Crystal, Symmetry, Case, Functional, Result, experiment
IrScGe, P6̄2m, -, r2SCAN meta-GGA, formation energy -1.03 eV per atom, -
HfSi₂O₆, P4₂/mnm, "temperature: 300, grain: 20, mass of: Hf, mass: 28.0", "Boltzmann equation in r2SCAN, with Hf's mass set to 28", "mean lattice thermal conductivity at 300 K by the Boltzmann equation in r2SCAN, with one element's mass changed 11.24 W/(m K); lattice thermal conductivity in its best direction at 300 K by the Boltzmann equation in r2SCAN, with one element's mass changed 13.72 W/(m K); lattice thermal conductivity in its worst direction at 300 K by the Boltzmann equation in r2SCAN, with one element's mass changed 10.00 W/(m K); ratio of the best direction's lattice thermal conductivity to the worst's at 300 K by the Boltzmann equation in r2SCAN, with one element's mass changed 1.37; mean lattice thermal conductivity with one isotope of each element at 300 K by the Boltzmann equation in r2SCAN, with one element's mass changed 11.32 W/(m K); mean width of the phonons, as a share of their frequency, at 300 K by the Boltzmann equation in r2SCAN, with one element's mass changed 2.41 %", -
SnCoSc, Pnma, -, "r2SCAN, with independent particles", film's extinction coefficient k at 248 nm 2.28; film's refractive index n at 248 nm 2.15, -
pre-perovskite TiPbO₃, -, -, r2SCAN meta-GGA, density 6.84 g/cm³; energy above competing phases 5 meV/atom; cohesive energy 5.74 eV/atom, TiPbO3 (P4mm): density 7.96 g/cm³